Simulation summary

compound & case & functional & remark & thermochemical threshold energy at 0 K [eV] \\
\hline
Ru(CO)$_2$⁺ + N$_2$ + 2e⁻ channel in electron ionization of gas-phase Ru(CO)$_2$(N$_2$) & - & r2SCAN-D4//ωB97X-D3(BJ) & not checked against measurements & 8.60 \\
RhCl(CO)$_2$⁺ + CO + 2e⁻ channel in electron ionization of gas-phase RhCl(CO)$_3$ & - & B2GP-PLYP-D3(BJ)//ωB97X-D3(BJ) & not checked against measurements & 10.97 \\
the gas-phase dissociative ionization e⁻ + CuCl(SMe2) → Cu(SMe2)⁺ + Cl + 2 e⁻ & - & ωB97M-V//ωB97X-D3(BJ) & not checked against measurements & 10.53 \\
the gas-phase dissociative ionization e⁻ + Mo(tBu)Cl5 → MoCl5 + tBu⁺ + 2 e⁻ & - & r2SCAN-D4//ωB97X-D3(BJ) & not checked against measurements; the neutral has a lower form & 6.92 \\
reaction BeI(g) + e⁻ → Be⁺(g) + I⁻(g) + e⁻ & - & ωB97M-V//ωB97X-D3(BJ) & not checked against measurements & 8.23 \\
gas-phase dissociative ionization e⁻ + AlBr3(NHMe2) → AlBr3 + HNMe2⁺ + 2 e⁻ & - & B2GP-PLYP-D3(BJ)//ωB97X-D3(BJ) & not checked against measurements & 10.04 \\
gas-phase ion-pair formation e⁻ + Co(tBu-dad) → Co⁺ + tBu-dad⁻ + e⁻ & tBu-dad: 1,4-di-tert-butyl-1,4-diazabutadiene & PBE0-D3(BJ)//ωB97X-D3(BJ) & not checked against measurements; a ground state's spin is unsure & 9.43 \\
the gas-phase dissociative ionization e⁻ + AlMe2(CH2SiMe3) → AlMe(CH2SiMe3) + CH3⁺ + 2 e⁻ & - & ωB97M-V//ωB97X-D3(BJ) & not checked against measurements & 13.39 \\
gas-phase negative ion formation via e⁻ + LaH$_2$(OH) → LaH(OH)⁻ + H & - & ωB97M-V//ωB97X-D3(BJ) & not checked against measurements & 2.31 \\
gas-phase negative ion formation via e⁻ + Si$_3$H$_8$ → SiH(SiH$_3$)$_2$⁻ + H & - & B2GP-PLYP-D3(BJ)//ωB97X-D3(BJ) & not checked against measurements & 1.53 \\
dissociative attachment process e + BaH$_2$ → H⁻ + BaH in the gas phase & - & B2GP-PLYP-D3(BJ)//ωB97X-D3(BJ) & not checked against measurements & 1.76 \\
Ti⁺ + NH$_2$⁻ ion-pair channel in electron collisions with gas-phase Ti(NH$_2$) & - & r2SCAN-D4//ωB97X-D3(BJ) & not checked against measurements & 9.57 \\
gas-phase dissociative electron attachment e⁻ + SiMe3(CF3) → SiMe3⁻ + CF3 & - & B2GP-PLYP-D3(BJ)//ωB97X-D3(BJ) & not checked against measurements & 3.16 \\
ion-pair production in the gas phase (e + WSCl$_3$ → WSCl$_2$⁺ + Cl⁻ + e) & - & B2GP-PLYP-D3(BJ)//ωB97X-D3(BJ) & not checked against measurements & 8.62 \\
e + CF$_3$CH$_2$CH$_3$ → H + CH$_3$CHCF$_3$+ + 2e (dissociative ionization, gas phase) & parent molecule: 1,1,1-trifluoropropane & ωB97M-V//ωB97X-D3(BJ) & - & 13.03 \\
the gas-phase dissociative ionization e⁻ + SiFBr → SiBr + F⁺ + 2 e⁻ & - & ωB97M-V//ωB97X-D3(BJ) & not checked against measurements & 23.77 \\